| formula | case | functional | remark | length of the O–W bond [Å] | H···A hydrogen-bond length (accepted from O) [Å] | vertical position with respect to the top non-H surface atom prior to adsorption [Å] |
|---|---|---|---|---|---|---|
| hydroxylated α-Al2O3(0001), with 15.3 bridging OH per nm² | O atom (bonded to W; accepting an H bond from O) of intact adsorbed WOCl4, coverage 0.73 per nm² | r2SCAN+rVV10 | a bond of the surface opens | 1.70 | 1.86 | 2.5 |